First-principles data

crystal	system	theory	remark	result
free-standing Hf0.5Zr0.5O2 slab (parent phase: tetragonal P42/nmc, orientation: (001), cation layers: 4)	indexed using lattice parameters 3.6, 3.6 and 5.2 Å, alternating planes of hafnium and zirconium, uptake of 2 H2O per 26 Å² cell on each face	r²SCAN+rVV10	not checked against measurements; it may have no barrier to the lower form; sensitive to the arrangement of H; only metastable	mean Bader charge of the cations in cation layer 1 from the higher-vacuum-level face 2.71 e; mean Bader charge of the cations in cation layer 2 from the higher-vacuum-level face 2.67 e; mean Bader charge of the cations in cation layer 3 from the higher-vacuum-level face 2.68 e; mean Bader charge of the cations in cation layer 4 from the higher-vacuum-level face 2.68 e
a free-standing (001) film of 2 cation layers cut from tetragonal (P42/nmc) HfO2	indexed on a 3.6 × 3.6 × 5.2 Å cell, bare, held to its symmetry	r²SCAN+rVV10	not checked against measurements; keeps its phase only while its symmetry is held	⟨q_Bader⟩ of cations in cation layer 1 (surface layer = 1, average of both faces) 2.58 e
freestanding (0001)-oriented film of wurtzite AlN (P63mc, 6 cation layers thick)	2×2 slab, positive and negative faces covered with NH2⁻ and H⁺, respectively, at 4 per 33 Å² each	r²SCAN+rVV10	not checked against measurements	average Bader charge per cation in cation layer 1 from the P+ surface 2.42 e; average Bader charge per cation in cation layer 2 from the P+ surface 2.41 e; average Bader charge per cation in cation layer 3 from the P+ surface 2.41 e; average Bader charge per cation in cation layer 4 from the P+ surface 2.41 e; average Bader charge per cation in cation layer 5 from the P+ surface 2.41 e; average Bader charge per cation in cation layer 6 from the P+ surface 2.41 e
freestanding anatase (I41/amd) TiO2 (112) slab with 6 cation layers	HF uptake: 1 per 29 Å² per face	r²SCAN+rVV10	not checked against measurements	⟨q_Bader⟩ of cations in cation layer 1 (surface layer = 1, average of both faces) 2.32 e; ⟨q_Bader⟩ of cations in cation layer 2 (surface layer = 1, average of both faces) 2.35 e; ⟨q_Bader⟩ of cations in cation layer 3 (surface layer = 1, average of both faces) 2.36 e
freestanding (001)-oriented ZrO2 thin film 6 cation layers thick, cut from the ferroelectric orthorhombic Pca2_1 phase	polar axis: c, cell area: 27 Å², H2O uptake: 4 per face per cell, face labels: as-cut polarization	r²SCAN+rVV10	not checked against measurements; the film left that phase as it relaxed, and what it became depends on the search	average Bader charge per cation in cation layer 1 from the P+ surface 2.70 e; average Bader charge per cation in cation layer 2 from the P+ surface 2.68 e; average Bader charge per cation in cation layer 3 from the P+ surface 2.68 e; average Bader charge per cation in cation layer 4 from the P+ surface 2.68 e; average Bader charge per cation in cation layer 5 from the P+ surface 2.68 e; average Bader charge per cation in cation layer 6 from the P+ surface 2.70 e
free-standing α-Al2O3(0001) slab (corundum, R-3c) with 8 cation layers	indexed with a = 4.8 Å, b = 4.8 Å, c = 13.0 Å, 1 × (3 O → 2 N) per face per 20 Å² cell	r²SCAN+rVV10	not checked against measurements; it may have no barrier to the lower form; only metastable	mean Bader charge of the cations in cation layer 1 from the higher-vacuum-level face 2.44 e; mean Bader charge of the cations in cation layer 2 from the higher-vacuum-level face 2.47 e; mean Bader charge of the cations in cation layer 3 from the higher-vacuum-level face 2.51 e; mean Bader charge of the cations in cation layer 4 from the higher-vacuum-level face 2.52 e; mean Bader charge of the cations in cation layer 5 from the higher-vacuum-level face 2.52 e; mean Bader charge of the cations in cation layer 6 from the higher-vacuum-level face 2.50 e
freestanding MgO thin film with (110) surfaces and 10 cation layers derived from the Fm-3m rocksalt structure	2×2 cell, with 1 × (O replaced by 2 Cl) on each face per 50 Å² cell	r²SCAN+rVV10	not checked against measurements	⟨q_Bader⟩ of cations in cation layer 1 (surface layer = 1, average of both faces) 1.66 e; ⟨q_Bader⟩ of cations in cation layer 2 (surface layer = 1, average of both faces) 1.66 e; ⟨q_Bader⟩ of cations in cation layer 3 (surface layer = 1, average of both faces) 1.67 e; ⟨q_Bader⟩ of cations in cation layer 4 (surface layer = 1, average of both faces) 1.67 e; ⟨q_Bader⟩ of cations in cation layer 5 (surface layer = 1, average of both faces) 1.67 e
free-standing α-Ga2O3(11-20) slab (corundum, R-3c) with 4 cation layers	pristine surface, indexed using lattice parameters 5.0, 5.0 and 13.4 Å	r²SCAN+rVV10	not checked against measurements; it may have no barrier to the lower form; only metastable	mean Bader charge of the cations in cation layer 1 from the higher-vacuum-level face 1.91 e; mean Bader charge of the cations in cation layer 2 from the higher-vacuum-level face 1.97 e; mean Bader charge of the cations in cation layer 3 from the higher-vacuum-level face 1.97 e; mean Bader charge of the cations in cation layer 4 from the higher-vacuum-level face 1.91 e
a free-standing (11-20) film of 3 cation layers cut from wurtzite (P63mc) ZnO	bare	r²SCAN+rVV10	not checked against measurements	⟨q_Bader⟩ of cations in cation layer 1 (surface layer = 1, average of both faces) 1.21 e; ⟨q_Bader⟩ of cations in cation layer 2 (surface layer = 1, average of both faces) 1.27 e
a free-standing (110) film of 4 cation layers cut from rutile (P42/mnm) GeO2	2×1 cell, with 4 H2O taken up on each face per 36 Å² cell	r²SCAN+rVV10	not checked against measurements	⟨q_Bader⟩ of cations in cation layer 1 (surface layer = 1, average of both faces) 2.58 e; ⟨q_Bader⟩ of cations in cation layer 2 (surface layer = 1, average of both faces) 2.59 e
free-standing rutile (P42/mnm) SnO2(110) slab with 4 cation layers	equilibrium in-plane lattice, per-area values based on the as-cut area, adsorbate-free	r²SCAN+rVV10	not checked against measurements	⟨q_Bader⟩ of cations in cation layer 1 (surface layer = 1, average of both faces) 2.52 e; ⟨q_Bader⟩ of cations in cation layer 2 (surface layer = 1, average of both faces) 2.60 e
free-standing (0001) film of 4 cation layers cut from hexagonal (P-3m1) La2O3	hkl for a 3.9 × 3.9 × 6.1 Å cell, 2×2 in-plane cell, +7 H2O per face per 53 Å²	r²SCAN+rVV10	not checked against measurements; the film left that phase as it relaxed, and what it became depends on the search; the phase may yet survive in DFT	⟨q_Bader⟩ of cations in cation layer 1 (surface layer = 1, average of both faces) 2.17 e; ⟨q_Bader⟩ of cations in cation layer 2 (surface layer = 1, average of both faces) 2.11 e